Simulation summary

r2SCAN+rVV10 run on tBuNH2 adsorbed on α-cristobalite SiO2(101) with 2.4 OSiMe3 and 2.4 OH per nm², molecular adsorption, coverage 0.61 nm⁻² (remark: distant slab atoms move, so it may depend on the cell's size; one of several forms of this termination) finished: E_def,surf = 0.40 eV, energy cost of distorting the adsorbate from its free geometry to its adsorbed geometry = 0.02 eV, interaction energy of the deformed adsorbate and surface = -1.15 eV, non-local van der Waals contribution to the adsorption energy = -0.49 eV
r2SCAN on r2SCAN+rVV10 geometries run on hydroxylated α-Al2O3(0001) termination with 15.3 μ-OH/nm², Br atom (bonded to Sn; accepting an H bond from O; one of 4 alike) of intact adsorbed SnBr4, adsorbate coverage of 0.73 per nm² (remark: a bond of the surface opens) finished: Bader charge on Br in the ground state = -0.48 e, difference between the highest and lowest initial-state Br 3d5/2 shifts of like atoms = 0.15 eV
LAK on r2SCAN geometries run on F-substituted In2O3 (Ia-3, 4.17% of the O sublattice, dopant concentration 1.9×10²¹ cm⁻³), periodic neutral impurities, r2SCAN lattice of the undoped host, spin-orbit coupling neglected (remark: not checked against measurements) finished: rigid-band Fermi level above the CBM of the pristine host at the same electron density = 1.654 eV, rigid-band DOS at EF of the host at the same n-type carrier concentration = 2.4e+21 per eV per cm³
HSE06 run on ScAl7N8 in Cm, tantalum substituting for aluminum (Ta_Al), ordered alloy, Wyckoff position 2a, coordinated by 4 N at an average distance of 1.91 Å finished: emission linewidth at 300 K for hole capture by the +1 charge state = 0.63 eV
r2SCAN run on amorphous InGaZnO4 of low density (5.53 g/cm³), O atom (neighbours Zn at 1.86 Å (which has 3 O), In at 2.03 Å (4 O), In at 2.19 Å (6 O); 2.82 Å from the defect) at an O vacancy (charge +2; the missing O was bonded to 2 In and 1 Ga; nearest metals In at 2.4 Å, In at 2.5 Å, Ga at 2.9 Å, Ga at 3.0 Å and Zn at 3.1 Å) (remark: such values missed their lab check; a learned potential made the glass) finished: ¹⁷O quadrupolar coupling constant C_Q = 6.28 MHz, EFG asymmetry parameter η = 0.47
r2SCAN+rVV10 run on Sn-substituted anatase TiO2 (1 Sn on Ti sites per 8 formula units), biaxially strained (101) film, ε = 0%, space group P-42m (remark: not checked against measurements) finished: Sn-site ECoN = 6, largest deviation of Sn from its ideal lattice site = 0.00 Å, largest deviation of O from its ideal lattice site = 0.10 Å
ωB97X-D3(BJ) run on product complex of the gas-phase reaction HfCp2Cl2 + cyclo[NHSiH2NHSiH2] → Hf(cyclo[NSiH2NHSiH2])Cp2Cl + HCl, singlet; second reactant: a molecular model of a silazane ring of two Si; surface modeled: silicon nitride finished: H-Cl bond distance (bond that forms during the reaction) = 1.34 Å, Mayer bond order of the H–Cl bond formed in the reaction = 0.80
r2SCAN+rVV10 run on t-phase ZrO2 (P42/nmc) with 12.5 cation % La filled layer by layer into adjacent cation planes stacked along [010] of the polar phase and compensating vacancies at 3.12% of the O positions, fully relaxed Zr28La4O62 supercell (remark: the tetragonal cell is distorted, and is tetragonal only on average) finished: density ρ = 6.116 g/cc, effective polar phonon frequency ω_eff = 273 cm^-1